DFT results

| compound | symmetry | case | theory | remark | mh* (harmonic average over directions) [m_e] |
|---|---|---|---|---|---|
| rhombohedral C3H12GaN | R3m, No. 160 | P = 6 GPa | r²SCAN+D3(BJ) | doubtful | 1.060 |